Simulation summary

An Al antisite on the Te site (Al_Te) in lithium aluminum telluride (LiAlTe2) [I-42d] was studied in r2SCAN+rVV10 with HSE06 band edges (remark: further charges may be stable), where its number of singly occupied orbitals in the +3 charge state equals 0.00, its number of singly occupied orbitals in the +1 charge state equals 0.00, its number of singly occupied orbitals in the 0 charge state equals 1, its number of singly occupied orbitals in the -1 charge state equals 2 and its number of singly occupied orbitals in the -2 charge state equals 1.
Within r2SCAN with HSE06 band edges, a Li antisite on the Al site (Li_Al) in alpha-LiAlSi2O6 (remark: further charges may be stable) is found to have a number of singly occupied orbitals in the 0 charge state of 0.00, a number of singly occupied orbitals in the -1 charge state of 1 and a number of singly occupied orbitals in the -2 charge state of 0.00.
Within r2SCAN with HSE06 band edges, a K atom occupying a Ba lattice site (K_Ba) in BaMg(CO3)2 [R-3c] (remark: further charges may be stable) is found to have a number of singly occupied orbitals in the 0 charge state of 1 and a number of singly occupied orbitals in the -1 charge state of 0.00.
Within r2SCAN with HSE06 band edges, Mn on Hf's site in Li2HfO3 [C2/c] (remark: further charges may be stable) is found to have a number of singly occupied orbitals in the +1 charge state of 2, a number of singly occupied orbitals in the 0 charge state of 3, a number of singly occupied orbitals in the -1 charge state of 4 and a number of singly occupied orbitals in the -2 charge state of 5.
A P atom occupying a S lattice site (P_S) in chalcopyrite CuBS2 was studied in r2SCAN with HSE06 band edges, where its number of singly occupied orbitals in the 0 charge state equals 1 and its number of singly occupied orbitals in the -1 charge state equals 0.00.
Within r2SCAN+rVV10 with HSE06 band edges, an As antisite on the In site (As_In) in ordered InAs0.5P0.5 [I-42d] is found to have a number of singly occupied orbitals in the +2 charge state of 0.00, a number of singly occupied orbitals in the +1 charge state of 1 and a number of singly occupied orbitals in the 0 charge state of 0.00.
Within r2SCAN with HSE06 band edges, F on S's site in AgBiSCl2 [Cmcm] is found to have a number of singly occupied orbitals in the +1 charge state of 0.00, a number of singly occupied orbitals in the 0 charge state of 1 and a number of singly occupied orbitals in the -1 charge state of 0.00.
Interstitial Ge in MgGeAs2 [I-42d] was studied in r2SCAN with HSE06 band edges (remark: further charges may be stable), where its number of singly occupied orbitals in the +2 charge state equals 0.00, its number of singly occupied orbitals in the +1 charge state equals 1 and its number of singly occupied orbitals in the 0 charge state equals 0.00.